Computed values

When tricarbonyl(trimethylenemethane)ruthenium adsorbed on a full inhibitor layer of aniline (bound by aniline → C6H6N* + H*; 3.6 per nm²) on bare CoSi$_{2}$(111) slab with a Si-Co-Si top trilayer (1.10 nm² of surface per supercell) is calculated with optB88-vdW//r2SCAN+rVV10 (remark: not checked against measurements), the molecular adsorption energy (negative if bound) is -0.78 eV.
We ran r2SCAN+rVV10 on the reaction Hf(NMe2)4 → Hf(NMe2)3* + NMe2* (Hf(NMe2)4 = tetrakis(dimethylamido)hafnium) at a full inhibitor layer of 1-hexene (bound by BuCHCH2 → C6H11* + ½ H2; 3.4 per nm²) on clean (110) facet of W (1.48 nm² of surface per supercell) (remark: not checked against measurements; from a constrained structure, not a true saddle) and found that its transition-state energy (relative to the separated reactants) is 3.00 eV, its activation barrier (from the adsorbed state) is 3.88 eV and its shift of the transition-state energy by the inhibitor (inhibited less uninhibited surface, each at its best site) is 6.58 eV.
When the reaction Ru(tmm)(CO)3 → RuC7H6O3* (in which the surface's O-H bond parts; Ru(tmm)(CO)3 = tricarbonyl(trimethylenemethane)ruthenium) at a full inhibitor layer of (dimethylamino)trimethylsilane (bound by SiMe3(NMe2) + H* → SiC3H9* + C2H7N; 2.8 per nm²), less one molecule per cell, on (0001) facet of wurtzite-type ZnO bearing 5.6 bridging hydroxyl (OH) groups per square nanometer (1.44 nm² of surface per supercell) is calculated with r2SCAN+rVV10 (remark: not checked against measurements; other bonds change too; the polar slab has an unscreened field), the reaction energy (from the separated reactants to the adsorbed products) is -1.21 eV.
We ran transition-state theory on ωB97M-V//r2SCAN+rVV10 on (cyclopentadienyl)tris(dimethylamido)zirconium adsorbed on a full inhibitor layer of butanethiol (bound by BuSH + OH* → C4H9S* + H2O; 3.3 per nm²) on non-crystalline HfO$_{2}$ with 6.7 surface OH groups per square nanometer (A = 1.19 nm², P = 10 Pa) (remark: not checked against measurements; one patch of a glass that a learned potential made; with estimated vibrations) and found that its log10 of the equilibrium fractional coverage by the intact molecule, ignoring reactions (250 °C) is -6.4.
We ran r2SCAN+rVV10 on the reaction [C4H10Si]H* + MoCl5 → [C4H10Si]MoCl4* + HCl at a full inhibitor layer of butylsilane (bound by SiH3(nBu) → SiC4H11* + ½ H2; 5.6 per nm²), less one molecule per cell, on bare TiN(100) (1.78 nm² cell) (remark: not checked against measurements; a lower path may exist; from a constrained structure, not a true saddle; other bonds change too; the true top may be higher) and found that its transition-state energy (relative to the separated reactants) is 2.02 eV.
We ran transition-state theory on optB88-vdW//r2SCAN+rVV10 on dicarbonyl(cyclopentadienyl)cobalt adsorbed on a full inhibitor layer of acetic acid (bound by AcOH + OH* → C2H3O2* + H2O; 3.4 per nm²), less one molecule per cell, on non-crystalline SiO$_{2}$ with 4.1 surface OH groups per square nanometer (A = 1.45 nm², P = 10 Pa) (remark: not checked against measurements; one patch of a glass that a learned potential made; the slab has a lower form; with estimated vibrations) and found that its log10 of the equilibrium fractional coverage by the intact molecule, ignoring reactions (250 °C) is -6.2.
We ran r2SCAN+rVV10 on the reaction Ru(EtCp)2 → Ru(EtCp)* + EtCp* (Ru(EtCp)2 = bis(ethylcyclopentadienyl)ruthenium) at a full inhibitor layer of butanoic acid (bound by nPrCOOH → C4H7O2* + ½ H2; 6.1 per nm²) on clean (111) facet of Cu (1.48 nm² of surface per supercell) (remark: not checked against measurements; a surface atom is drawn up, over an unknown barrier; from a constrained structure, not a true saddle; the inhibitors move aside, over an unknown barrier) and found that its transition-state energy (relative to the separated reactants) is 4.09 eV and its activation barrier (from the adsorbed state) is 4.61 eV.
When the reaction GaCl3 → GaCl2* + Cl* at a full inhibitor layer of aniline (bound by aniline + OH* → C6H6N* + H2O; 4.5 per nm²) on non-crystalline Al$_{2}$O$_{3}$ with 7.2 surface OH groups per square nanometer (1.11 nm² of surface per supercell) is calculated with r2SCAN+rVV10 (remark: one patch of a glass that a learned potential made; the slab has a lower form), the reacting Ga-O distance at the transition state is 2.35 Å, the reacting Cl-Al distance at the transition state is 2.98 Å, the reacting Ga-Cl distance at the transition state is 2.21 Å and the reacting O-Al distance at the transition state is 1.78 Å.